Within B3LYP-D4/C-PCM, the fifth transition state in the aqueous cleavage of the Si-N bond of Si(NH2)2F-NHSiH3 (a cluster model of silicon nitride) by two HF (3 further explicit waters, etchant at 1 mol/L, its parts already together, associative path; at this point: Si-N breaks) is found to have an internuclear distance of the scissile Si–N bond to the leaving group of 2.943 Å and an imaginary frequency magnitude of 92 cm^-1.

Within r2SCAN, interstitial H near the interface of amorphous HfO2 on amorphous InGaZnO4 (0.3 Å into the amorphous HfO2 from interface 1, bonded to 1 O at charge +1, bonded to 1 In + 1 Zn at charge -1) (remark: one site in one model; one charge is only metastable; its depth differs with its charge; the same calculation in HSE06 missed its lab check) is found to have a defect level (+1/-1) above EV of a-InGaZnO4 of 2.71 eV.

Diffusion of interstitial Ru in niobium diboride (NbB2) (P6/mmm, no. 191) was studied in r2SCAN, where its Bader atomic charge of ruthenium in the transition-state configuration equals -0.51 e, its Ru magnetic moment at the saddle point equals 0.0 μ_B, its defect relaxation volume in the saddle-point configuration equals 24.5 Å^3, its minimum Ru-B distance at the transition state equals 2.04 Å and its minimum Ru-Nb distance at the transition state equals 2.09 Å.

an extra Bi atom in organosilicate glass (SiCOH) with one methyl group to each Si (charge +2, mean over cells' lowest sites) was studied in r2SCAN (remark: the glass is a bond-switching model), where its Bader charge of Bi equals 1.47 e and its total spin moment of the cell equals 1 μ_B.